Computed values

PBEsol at r2SCAN's lattice gives Mg on Hf's site in monoclinic HfO2 (P21/c) (charge -2, C1 symmetry, atom: the defect's Mg, with 7 O as neighbours) an Einstein frequency along the stiffest axis (all other atoms fixed) of 308 cm-1. HSE06 at r2SCAN's lattice predicts that P_C–O_C in 4H-silicon carbide (4H polytype, charge +1, C1 symmetry, atom: the defect's O, with 2 Si as neighbours) has an Einstein frequency along the stiffest axis (all other atoms fixed) of 790 cm-1. r2SCAN meta-GGA gives N_Si–C_Si in diamond cubic silicon (charge 0, C3v symmetry, atom: the defect's N, with 3 Si as neighbours) an Einstein frequency along the stiffest axis (all other atoms fixed) of 614 cm-1, a ν̃_E (intermediate-stiffness axis, all other atoms fixed) of 608 cm-1 and an Einstein wavenumber along the softest principal axis (all other atoms fixed) of 338 cm-1. RPBE at r2SCAN's lattice predicts that O_i in α-quartz silica (charge +1, C1 symmetry, atom: the defect's O, with 1 O and 1 Si as neighbours) has an Einstein frequency along the stiffest axis (all other atoms fixed) of 817 cm-1. RPBE at r2SCAN's lattice predicts that Mg_Zr–Cl_O in monoclinic zirconium dioxide (charge +3, at a 3-fold site of O, C1 symmetry, atom: the defect's Cl, with 2 O, 1 Mg and 3 Zr as neighbours) has an Einstein frequency along the stiffest axis (all other atoms fixed) of 430 cm-1. RPBE at r2SCAN's lattice gives Si_Al in α-aluminum oxide (R-3c, #167) (charge +1, C3 symmetry, atom: the defect's Si, with 6 O as neighbours) an Einstein frequency along the stiffest axis (all other atoms fixed) of 524 cm-1. r2SCAN meta-GGA predicts that C_i in β-silicon nitride (charge -2, C1 symmetry, atom: the defect's C, with 1 N and 3 Si as neighbours) has an Einstein frequency along the stiffest axis (all other atoms fixed) of 935 cm-1, a ν̃_E (intermediate-stiffness axis, all other atoms fixed) of 893 cm-1 and an Einstein wavenumber along the softest principal axis (all other atoms fixed) of 681 cm-1. PBEsol at r2SCAN's lattice gives C_N in sinoite (disilicon dinitride oxide) (charge 0, C1 symmetry, atom: the defect's C, with 3 Si as neighbours) an Einstein frequency along the stiffest axis (all other atoms fixed) of 911 cm-1.